{"compound": "cubic Al", "space_group": "Fm-3m, no. 225", "system": "pair of substitutional titanium (replacing aluminum) and interstitial hydrogen atoms, cell with 108 lattice sites, defect–defect distance 3.42 Å, 2 bridging host atoms, H 4-fold coordinated to Al", "method": "r2SCAN", "change in the relaxation volume on pairing [Å³]": -0.1, "largest displacement of a host atom [Å]": 0.14, "Bader charge of Ti [e]": 0.91, "shortest Ti-Al distance [Å]": 2.79, "displacement of Ti off the lattice site [Å]": 0.02, "Bader charge of H [e]": -1.17}
{"compound": "cubic Cu", "space_group": "Fm-3m, no. 225", "system": "pair of substitutional silicon (replacing copper) and interstitial nitrogen atoms, 108-site cell, 1.73 Å separation, no common host neighbours, N with 5 Cu neighbours", "method": "r2SCAN", "change in the relaxation volume on pairing [Å³]": -0.3, "largest displacement of a host atom [Å]": 0.13, "Bader charge of Si [e]": 0.98, "shortest Si-Cu distance [Å]": 2.34, "displacement of Si off the lattice site [Å]": 0.36, "Bader charge of N [e]": -1.63}